Formula & Space group & System & Theory & Remark & Magnetic moment per atom [μ_B/atom] \\
\hline
orthorhombic InAl₂Co₄Ge & Pmmm, no. 47 & - & DFT (LDA) & - & 0.11 \\
Na4Ni3Pd3 & Cm & - & hybrid DFT (HSE06) & - & 0.31 \\
rhombohedral ErOF & R3̄m, no. 166 & - & WC & - & 1.00 \\
trigonal Pd₂Ni₃Co & P3m1, no. 156 & on the lattice of CoNi3Cu2 & DFT (LDA) & - & 0.62 \\
monoclinic Au₅V & P2/m, no. 10 & +1.5% biaxial strain in the (001) plane & vdW-DF2 & - & 0.00 \\
orthorhombic Al₃Co₂Mn & Cmmm, no. 65 & - & hybrid DFT (HSE06) & not the ground state & 0.00 \\
tetragonal Rh₂CoTi₃ & P4/mmm, no. 123 & - & DFT (r2SCAN) & doubtful & 0.03 \\
tetragonal Au₂Ti & I4/mmm, no. 139 & - & PBEsol+SOC & - & 0.11 \\